Calculated properties

Calculations on yttrium scandium aluminum nitride (YSc2AlN4) (Cmmm) (+1.2% biaxial strain parallel to (010)) with PET-OMat-S (machine-learned potential) yield a cell volume per atom of 11.7 Å³ per atom.